First-principles data

At the r2SCAN+rVV10 level, rubidium germanium bromide (RbGeBr<sub>3</sub>) (Pc) shows a ρ<sub>calc</sub> of 3.89 g cm⁻³, a decomposition energy (negative if stable) of -4 meV/atom and an atomisation energy per atom of 3.05 eV/atom. At the r2SCAN meta-GGA level, scandium aluminate (ScAlO<sub>3</sub>) (R3c) shows a ρ<sub>calc</sub> of 4.08 g cm⁻³, a decomposition energy (negative if stable) of 54 meV/atom and an atomisation energy per atom of 6.76 eV/atom. Experiment gives ScAlO3 (perovskite, Pnma) a density of 4.28 g/cm³. At the r2SCAN meta-GGA level, Ru<sub>2</sub>MgSc<sub>3</sub> (P4/mmm) shows a ρ<sub>calc</sub> of 5.29 g cm⁻³, a decomposition energy (negative if stable) of -21 meV/atom, an atomisation energy per atom of 4.89 eV/atom and a DOS at the Fermi level of 0.60 per eV per atom. According to GGA-PBE, BaSrAgSi (Pmmn) has a ρ<sub>calc</sub> of 4.55 g cm⁻³, a decomposition energy (negative if stable) of 94 meV/atom, an atomisation energy per atom of 2.94 eV/atom and a DOS at the Fermi level of 0.71 per eV per atom. At the r2SCAN+rVV10 level, mercury titanate (HgTiO<sub>3</sub>) (R-3c) shows a ρ<sub>calc</sub> of 8.70 g cm⁻³, a decomposition energy (negative if stable) of 51 meV/atom and an atomisation energy per atom of 5.00 eV/atom. According to r2SCAN+D4, TiNF (I41md) has a ρ<sub>calc</sub> of 3.64 g cm⁻³ and a decomposition energy (negative if stable) of 180 meV/atom. At the r2SCAN+rVV10 level, famatinite Cu3SbS4 (I-42m) shows a ρ<sub>calc</sub> of 4.78 g cm⁻³, a decomposition energy (negative if stable) of 17 meV/atom and an atomisation energy per atom of 3.75 eV/atom. Experimentally, it has a density of 4.635 g/cm³ (famatinite, 300 K). According to r2SCAN meta-GGA, magnesium fluoride (MgF<sub>2</sub>) (P-31m) has a ρ<sub>calc</sub> of 3.23 g cm⁻³, a decomposition energy (negative if stable) of 40 meV/atom and an atomisation energy per atom of 4.95 eV/atom. As measured, MgF2 (P42/mnm) has a cohesive energy of 5.08 eV per atom. As measured, MgF2 (sellaite, P42/mnm) has a density of 3.18 g/cm³. According to GGA-PBE, CdCu<sub>2</sub>Zr (Fm-3m) has a ρ<sub>calc</sub> of 8.35 g cm⁻³, a decomposition energy (negative if stable) of -13 meV/atom, an atomisation energy per atom of 3.67 eV/atom and a DOS at the Fermi level of 0.37 per eV per atom. At the r2SCAN+rVV10 level, scheelite-type calcium molybdate (I4<sub>1</sub>/a) shows a ρ<sub>calc</sub> of 4.34 g cm⁻³, a decomposition energy (negative if stable) of -207 meV/atom and an atomisation energy per atom of 6.06 eV/atom. Measurements on CaMoO4 (I41/a) find a density of 4.34 g/cm³ (powellite, natural mineral, typical average). At the r2SCAN+rVV10 level, LaB<sub>4</sub>N<sub>5</sub> (Pmn2<sub>1</sub>) shows a ρ<sub>calc</sub> of 3.88 g cm⁻³ and an atomisation energy per atom of 6.77 eV/atom. According to r2SCAN meta-GGA, Hf<sub>3</sub>NaP<sub>4</sub> (R-3m) has a ρ<sub>calc</sub> of 7.26 g cm⁻³, a decomposition energy (negative if stable) of 19 meV/atom, an atomisation energy per atom of 5.40 eV/atom and a DOS at the Fermi level of 0.21 per eV per atom.